Calculated properties

According to r²SCAN+rVV10, the (20-1) surface of Bi2SbSe4 (space group C2/m) has a surface energy per unit area of 0.27 J m⁻².
At the DFT-PBEsol level, the (211) surface of Ga2GeTe (space group I-42d, No. 122) shows a surface energy per unit area of 0.61 J m⁻².
At the DFT (r2SCAN) level, the (11-21) surface of In2TeO6 (space group P321, No. 150) (remark: may be polar) shows a surface energy per unit area of 1.30 J m⁻².
At the DFT (r2SCAN) level, the (001) surface of BaCaGe (space group Pnma, No. 62) shows a surface energy per unit area of 0.61 J m⁻².
According to DFT (r2SCAN), the (01-16) surface of Hf6C (space group P-3m1, No. 164) has a surface energy per unit area of 2.06 J m⁻².
According to r²SCAN+U, the (-111) surface of SrMgMn(PO4)2 (space group P-1) has a surface energy per unit area of 0.64 J m⁻².
According to DFT-PBEsol, the (10-14) surface of rhombohedral Ni3C (spin-paired calculation) has a surface energy per unit area of 2.30 J m⁻².
At the DFT (r2SCAN) level, the (11-20) surface of FeCo3Al2 (space group P-3m1, No. 164) shows a surface energy per unit area of 2.43 J m⁻².
According to DFT (r2SCAN), the (311) surface of Hf3Al3N (space group Fd-3m, No. 227) has a surface energy per unit area of 1.96 J m⁻².
At the r²SCAN+rVV10 level, the (001) surface of CuAlCl4 (space group P-42c) shows a surface energy per unit area of 0.27 J m⁻².
At the DFT (r2SCAN) level, the (11-20) surface of YCo4B (space group P6/mmm, No. 191) shows a surface energy per unit area of 2.17 J m⁻².
At the r²SCAN+rVV10 level, the (10-13) surface of Ba3BiBO3 (space group P6_3/mmc, No. 194) (remark: may be polar) shows a surface energy per unit area of 0.81 J m⁻².
At the r²SCAN+rVV10 level, the (001) surface of RbAgHfSe3 (space group P2_1/m, No. 11) shows a surface energy per unit area of 0.46 J m⁻².
At the DFT (r2SCAN) level, the (011) surface of Sr7Pb3N2 (space group Pmna, No. 53) (remark: perhaps lowered by a distortion) shows a surface energy per unit area of 0.73 J m⁻².
At the DFT (r2SCAN) level, the (221) surface of W3B2 (space group P4/mbm, No. 127) shows a surface energy per unit area of 3.07 J m⁻².
At the r²SCAN+rVV10 level, the (01-18) surface of Ca3SnTe4 (space group R-3m, No. 166) shows a surface energy per unit area of 0.41 J m⁻².
According to DFT (r2SCAN), the (11-23) surface of HgZnTeS (space group R3m) (remark: perhaps lowered by a distortion) has a surface energy per unit area of 0.06 J m⁻².
According to r²SCAN+rVV10, the (130) surface of Cd2ZnS3 (space group Imm2) has a surface energy per unit area of 0.77 J m⁻².
According to DFT (r2SCAN), the (102) surface of Ac2GeO5 (space group Pnma) has a surface energy per unit area of 0.96 J m⁻².
At the DFT (r2SCAN) level, the (111) surface of MgFe2Mo2O8Cl2 (space group C2/m, No. 12) shows a surface energy per unit area of 0.34 J m⁻².
At the DFT (r2SCAN) level, the (100) surface of β-Ga2O3 (space group C2/m) shows a surface energy per unit area of 0.68 J m⁻².
According to DFT (r2SCAN), the (113) surface of MnRhZn6 (space group P4/mmm, No. 123) has a surface energy per unit area of 1.28 J m⁻².
At the DFT (r2SCAN) level, the (331) surface of Tl2Pt2O7 (space group Fd-3m, No. 227) (remark: may be polar) shows a surface energy per unit area of 1.67 J m⁻².
According to DFT (r2SCAN), the (151) surface of Sc2Al3 (space group Fdd2, No. 43) has a surface energy per unit area of 1.37 J m⁻².
According to r²SCAN+rVV10, the (101) surface of In3Sb2Te (space group Immm, No. 71) has a surface energy per unit area of 0.51 J m⁻².
At the DFT (r2SCAN) level, the (102) surface of MgAl2Te4 (space group I-4) shows a surface energy per unit area of 0.45 J m⁻².
According to DFT (r2SCAN), the (010) surface of TiTa2O6 (space group P-1, No. 2) has a surface energy per unit area of 1.34 J m⁻².
According to DFT (r2SCAN), the (010) surface of ScTi2N2 (space group C2/m, No. 12) has a surface energy per unit area of 1.53 J m⁻².
At the r²SCAN+rVV10 level, the (11-1) surface of P2Se5 (space group P2_1/c, No. 14) shows a surface energy per unit area of 0.18 J m⁻².
According to DFT (r2SCAN), the (102) surface of Gd2BiO2 (space group I4/mmm, No. 139) has a surface energy per unit area of 0.84 J m⁻².
According to DFT (r2SCAN), the (100) surface of In4AsP3 (space group P-43m, No. 215) has a surface energy per unit area of 0.87 J m⁻².
According to DFT (r2SCAN), the (001) surface of Sc2Co3Ga5 (space group Ibam, No. 72) has a surface energy per unit area of 1.58 J m⁻².